Calculated properties

With transition-state theory on optB88-vdW//r2SCAN+rVV10 (no better than guessing on published processes), we obtain for the initial uptake of Mo(CO)6 after the inhibitor (dimethylamino)trimethylsilane (100 Pa; a layer with a one-molecule gap in each cell wherever it stays) on bare Mo(110) versus amorphous SiO2 with 4.1 OH per nm² (precursor at 10 Pa) (remark: r2SCAN+rVV10 missed its lab check on sticking probabilities; first steps on ideal surfaces, not a film's selectivity; one patch of a glass that a learned potential made; the slab has a lower form; this approach missed its lab check on selectivity; uptake on Mo(110) may be too high; uptake on SiO2 is rough) a log10 of the uptake rate ratio of Mo(110) to SiO2 at 150 °C of 11.5 and a log10 of the uptake rate ratio of Mo(110) to SiO2 at 250 °C of 10.0.